Calculated properties

1. Cu2MnSiS4 [#121], neutral antisite copper on the silicon sublattice, cell size N_atoms = 32: DFT (r2SCAN) total spin moment per cell 17 μ_B, largest local magnetic moment (spin contribution) 4.291 μ_B